First-principles data

According to r2SCAN, fcc Rh(100) under a thin melt-quenched SiC layer (layer of 43 atoms per nm², mean of 2 samples, 116 Å² surface cell) (remark: a learned potential made the layer) has an average Rh–Si bond length between deposited atoms and the substrate of 2.40 Å.